First-principles data

Task: estimate the DFT (PBEsol) result for Cd$_{6}$S$_{2}$Se$_{3}$Te [No. 8] (+0.8% biaxial strain parallel to (001)).
Answer: volume per atom 28.2 Å³ per atom

Task: estimate the DFT (PBEsol) result for Ba2HFBr2 [P-4m2].
Answer: electron effective mass 0.51 m_e

Q: What does vdW-DF3-opt2 give for ZrAs2O6F2 [P-3m1] (on the lattice of ZrP2O6F2)?
A: The theoretical energy band gap is 3.63 eV.

Task: estimate the r2SCAN meta-GGA result for W$_{3}$MoCu$_{2}$Co$_{10}$ [No. 123] (at 2.5 GPa) (remark: doubtful: a reported test of magnetic order or of stability may not show what is said of it).
Answer: net magnetic moment μ 0.31 μB per atom

Task: estimate the r2SCAN meta-GGA result for BaPbNCl [No. 25] (at 3 GPa).
Answer: volume per atom 25.4 Å³ per atom

Task: estimate the HSE06 hybrid DFT result for AgAlGeO$_{4}$ [No. 5].
Answer: ρ 4.439 g/cm³, mean nearest-neighbor separation 1.823 Å, a-axis lattice constant 7.167 Å, cell parameter along the b axis 23.55 Å, c lattice constant 5.078 Å and conventional unit-cell parameter β 134.7 °

Task: estimate the HSE06 hybrid DFT result for SrPd2CdAl [I-4m2].
Answer: E$_{form}$ -0.64 eV/atom

Q: What does rev-vdW-DF2 give for V$_{2}$WS$_{4}$Te$_{2}$ [No. 156] (same cell size and shape as Ta$_{2}$WS$_{4}$Te$_{2}$)?
A: The net magnetic moment μ is 0.17 μB per atom.

Q: What does DFT-LDA give for Cr$_{2}$FePt$_{9}$ [No. 123]?
A: The density of states N(E) averaged over approximately E$_{F}$ ± 0.4 eV is 1.189 states/eV per atom, the degree of spin polarisation around E$_{F}$ is 25.09 % and the largest local spin magnetic moment μ$_{spin}$ is 3.244 μ_B.

Q: What does PET-OMat-S (machine-learned potential) give for TiNi$_{5}$ [No. 65]?
A: The lowest zone-center optical phonon frequency (negative if imaginary) is 173.0 cm^-1.

Task: estimate the r2SCAN meta-GGA result for Cs$_{2}$NiIClBr$_{2}$ [No. 6].
Answer: theoretical energy band gap 0.88 eV

Task: estimate the r2SCAN meta-GGA result for beta-germanium nitride (+1.2% [1$\bar{1}$00]/[11$\bar{2}$0] shear strain).
Answer: theoretical energy band gap 2.60 eV

Q: What does r2SCAN meta-GGA give for TiAlB4 [P6/mmm] (+1.5% biaxial strain in the (11-20) plane)?
A: The ε$_{⊥}$ (normal to the (11$\bar{2}$0) plane) is -0.247 %.

Q: What does rMS-RPBEl give for PdPt$_{3}$Si$_{4}$ [No. 8]?
A: The theoretical energy band gap is 0.00 eV.

Q: What does DFT (PBEsol) give for MnIr2Sn [Fm-3m] (on the lattice of MnIr2Ga)?
A: The density of states N(E) averaged over approximately E$_{F}$ ± 0.2 eV is 0.669 states/eV per atom, the average band velocity magnitude at E$_{F}$ is 2.952 10⁵ m/s, the degree of spin polarisation around E$_{F}$ is -22.92 %, the C$_{11}$ is 275.3 GPa, the C$_{12}$ is 454.1 GPa and the C$_{44}$ is 183.7 GPa.

Task: estimate the HSE06+D3(BJ) result for VPt$_{3}$Se$_{4}$Te$_{4}$ [No. 156] (ferromagnetic configuration).
Answer: density of states N(E) averaged over approximately E$_{F}$ ± 0.4 eV 0.190 states/eV per atom, degree of spin polarisation around E$_{F}$ 16.91 % and largest local spin magnetic moment μ$_{spin}$ 1.976 μ_B

Q: What does DFT-LDA give for CsRbMgCrH6 [P3m1] (spins ferromagnetic)?
A: The largest local spin magnetic moment μ$_{spin}$ is 1.764 μ_B.

Task: estimate the r²SCAN+rVV10 result for NbNi2Al8 [Immm] (+4.5% biaxial strain in the (100) plane).
Answer: volume per atom 15.4 Å³ per atom

Q: What does r2SCAN meta-GGA give for KPrS$_{2}$ [No. 166] (+1.6% biaxial strain parallel to (0001)) (remark: doubtful: the cells may be in different spin or electronic states, so their differences needn't come from the stated change)?
A: The density of states N(E) averaged over approximately E$_{F}$ ± 0.2 eV is 1.516 states/eV per atom and the average band velocity magnitude at E$_{F}$ is 0.527 10⁵ m/s.

Task: estimate the r2SCAN meta-GGA result for Sr$_{4}$PBiS [No. 107] (at 2 GPa).
Answer: volume per atom 33.7 Å³ per atom

Task: estimate the rVV10 result for TaTi$_{2}$Se$_{6}$ [No. 12] (-3.6% biaxial strain parallel to (001)).
Answer: volume per atom 22.8 Å³ per atom

Task: estimate the TPSS result for NbReS$_{4}$ [No. 160].
Answer: density of states N(E) averaged over approximately E$_{F}$ ± 0.2 eV 0.634 states/eV per atom

Task: estimate the PET-OMat-S (machine-learned potential) result for TaMo$_{2}$Ni [No. 166].
Answer: volume per atom 15.5 Å³ per atom

Task: estimate the PET-OMAD-S (machine-learned potential) result for MgPb$_{4}$S$_{3}$Se$_{2}$ [No. 139] (remark: without LO-TO splitting).
Answer: highest-frequency Γ mode without LO–TO splitting 314 cm^-1